Crystal & Space group & Functional & Result \\
\hline
RbLa$_{2}$AgTe$_{4}$ & Cmcm, #63 & r²SCAN+rVV10 & average Bader volume per Rb atom 28.8 Å^3; average Bader volume per Ag atom 23.6 Å^3; average Bader volume per La atom 23.7 Å^3; average Bader volume per Te atom 47.2 Å^3 \\
Rb$_{4}$AuOI & Cmcm, #63 & r²SCAN+rVV10 & average Bader volume per Rb atom 29.4 Å^3; average Bader volume per Au atom 55.8 Å^3; average Bader volume per O atom 19.9 Å^3; average Bader volume per I atom 61.1 Å^3 \\
AcBiPa$_{2}$O$_{8}$ & Pmmm, #47 & r2SCAN & average Bader volume per Bi atom 16.9 Å^3; average Bader volume per Ac atom 19.8 Å^3; average Bader volume per Pa atom 15.4 Å^3; average Bader volume per O atom 12.9 Å^3 \\
Ba$_{2}$Zn$_{3}$SnGe$_{4}$ & P$\bar{4}$m2, #115 & r2SCAN & average Bader volume per Ba atom 26.3 Å^3; average Bader volume per Zn atom 17.6 Å^3; average Bader volume per Sn atom 25.3 Å^3; average Bader volume per Ge atom 25.4 Å^3 \\
K3Co2H9 & P63/mmc & r2SCAN & average Bader volume per K atom 21.3 Å^3; average Bader volume per Co atom 11.8 Å^3; average Bader volume per H atom 10.2 Å^3 \\
Ru$_{2}$GaSn & Fm$\bar{3}$m, #225 & r2SCAN & average Bader volume per Ru atom 16.9 Å^3; average Bader volume per Ga atom 11.6 Å^3; average Bader volume per Sn atom 14.4 Å^3 \\
CsZnH$_{3}$ & P2$_{1}$/c, #14 & r2SCAN & average Bader volume per Cs atom 40.4 Å^3; average Bader volume per Zn atom 17.3 Å^3; average Bader volume per H atom 13.4 Å^3 \\
MgCl$_{2}$·6H$_{2}$O & C2/m, #12 & r²SCAN+rVV10 & average Bader volume per Mg atom 4.6 Å^3; average Bader volume per O atom 18.0 Å^3; average Bader volume per H atom 2.2 Å^3; average Bader volume per Cl atom 31.1 Å^3 \\
C$_{8}$H$_{14}$O$_{4}$ & P1, #1 & r²SCAN+rVV10 & average Bader volume per C atom 7.3 Å^3; average Bader volume per H atom 5.7 Å^3; average Bader volume per O atom 16.2 Å^3 \\
Bi$_{2}$Pd(SeO$_{3}$)$_{4}$ & P2$_{1}$/c, #14 & r2SCAN & average Bader volume per Bi atom 17.1 Å^3; average Bader volume per Pd atom 20.6 Å^3; average Bader volume per Se atom 17.8 Å^3; average Bader volume per O atom 14.2 Å^3 \\
Rb3NaCo2Br8 & P-3m1 & r²SCAN+U+rVV10 & average Bader volume per Rb atom 31.1 Å^3; average Bader volume per Na atom 8.9 Å^3; average Bader volume per Co atom 13.7 Å^3; average Bader volume per Br atom 42.7 Å^3 \\
BaAuZn2Sn & I4mm & r2SCAN & average Bader volume per Ba atom 26.7 Å^3; average Bader volume per Au atom 28.6 Å^3; average Bader volume per Zn atom 17.8 Å^3; average Bader volume per Sn atom 29.6 Å^3 \\
barium zirconium borate (BaZr(BO$_{3}$)$_{2}$) & R$\bar{3}$c, #167 & r2SCAN & average Bader volume per Ba atom 24.6 Å^3; average Bader volume per Zr atom 10.0 Å^3; average Bader volume per B atom 1.6 Å^3; average Bader volume per O atom 15.6 Å^3 \\
Sc4CoGa3 & P4/mmm & r2SCAN & average Bader volume per Sc atom 11.8 Å^3; average Bader volume per Co atom 21.5 Å^3; average Bader volume per Ga atom 25.0 Å^3 \\
Ba$_{4}$GaSb$_{4}$ & P4$_{2}$/nmc, #137 & r²SCAN+rVV10 & average Bader volume per Ba atom 30.9 Å^3; average Bader volume per Ga atom 18.7 Å^3; average Bader volume per Sb atom 52.9 Å^3 \\
Zr2Be2Cd & Cmmm & r2SCAN & average Bader volume per Zr atom 16.6 Å^3; average Bader volume per Be atom 9.4 Å^3; average Bader volume per Cd atom 26.9 Å^3 \\
Sc2RuInC & P4/mmm & r2SCAN & average Bader volume per Sc atom 10.9 Å^3; average Bader volume per Ru atom 21.3 Å^3; average Bader volume per In atom 27.6 Å^3; average Bader volume per C atom 12.4 Å^3 \\
NaCaMnO$_{4}$ & Cmcm, #63 & r²SCAN+U & average Bader volume per Na atom 8.8 Å^3; average Bader volume per Ca atom 11.9 Å^3; average Bader volume per Mn atom 7.8 Å^3; average Bader volume per O atom 16.6 Å^3 \\
C$_{7}$H$_{13}$N$_{5}$ & P$\bar{1}$, #2 & r²SCAN+rVV10 & average Bader volume per C atom 7.9 Å^3; average Bader volume per H atom 5.8 Å^3; average Bader volume per N atom 12.9 Å^3 \\
Ta$_{3}$CP & Cmcm, #63 & r2SCAN & average Bader volume per Ta atom 13.6 Å^3; average Bader volume per C atom 11.2 Å^3; average Bader volume per P atom 17.4 Å^3 \\
MgRu$_{6}$P$_{4}$ & P$\bar{6}$m2, #187 & r2SCAN & average Bader volume per Mg atom 5.7 Å^3; average Bader volume per Ru atom 14.7 Å^3; average Bader volume per P atom 13.8 Å^3 \\
Ni3RuAl4 & P4/mmm & r2SCAN & average Bader volume per Ni atom 17.4 Å^3; average Bader volume per Ru atom 22.4 Å^3; average Bader volume per Al atom 5.7 Å^3 \\
La$_{3}$Cu$_{2}$Sn$_{4}$ & C2/m, #12 & r2SCAN & average Bader volume per La atom 24.8 Å^3; average Bader volume per Cu atom 19.8 Å^3; average Bader volume per Sn atom 31.7 Å^3 \\
La$_{2}$Ir$_{2}$In & C2/c, #15 & r2SCAN & average Bader volume per La atom 22.1 Å^3; average Bader volume per Ir atom 25.9 Å^3; average Bader volume per In atom 23.3 Å^3 \\
C9H20Cl2N2O5Pt & P-1 & r²SCAN+rVV10 & average Bader volume per N atom 9.5 Å^3; average Bader volume per H atom 5.5 Å^3; average Bader volume per Pt atom 13.3 Å^3; average Bader volume per C atom 7.7 Å^3; average Bader volume per O atom 15.6 Å^3; average Bader volume per Cl atom 31.0 Å^3 \\
Ni$_{3}$Pt & Imm2, #44 & r2SCAN & average Bader volume per Ni atom 10.6 Å^3; average Bader volume per Pt atom 16.2 Å^3 \\
Sc$_{8}$CP$_{3}$Se$_{3}$ & R$\bar{3}$m, #166 & r2SCAN & average Bader volume per Sc atom 12.3 Å^3; average Bader volume per C atom 19.3 Å^3; average Bader volume per P atom 29.8 Å^3; average Bader volume per Se atom 30.9 Å^3 \\
Cu$_{5}$Ge$_{2}$Se$_{7}$ & C2, #5 & r2SCAN & average Bader volume per Cu atom 14.8 Å^3; average Bader volume per Ge atom 16.8 Å^3; average Bader volume per Se atom 27.1 Å^3 \\
Ag$_{2}$HgCl$_{4}$ & I$\bar{4}$, #82 & r²SCAN+rVV10 & average Bader volume per Ag atom 20.6 Å^3; average Bader volume per Hg atom 21.2 Å^3; average Bader volume per Cl atom 26.3 Å^3 \\
Tl$_{2}$Cr$_{2}$TeSe$_{6}$ & C2/m, #12 & r²SCAN+rVV10 & average Bader volume per Tl atom 30.6 Å^3; average Bader volume per Cr atom 10.9 Å^3; average Bader volume per Te atom 21.4 Å^3; average Bader volume per Se atom 29.7 Å^3 \\
CsNa2Li4B7O14 & P-1 & r2SCAN & average Bader volume per Cs atom 37.3 Å^3; average Bader volume per Na atom 8.5 Å^3; average Bader volume per Li atom 3.1 Å^3; average Bader volume per B atom 1.4 Å^3; average Bader volume per O atom 16.2 Å^3 \\
Mn13Al4Sb2Si2O28 & C2/m & r²SCAN+U & average Bader volume per Mn atom 10.7 Å^3; average Bader volume per Al atom 3.5 Å^3; average Bader volume per Sb atom 9.0 Å^3; average Bader volume per Si atom 2.8 Å^3; average Bader volume per O atom 14.1 Å^3 \\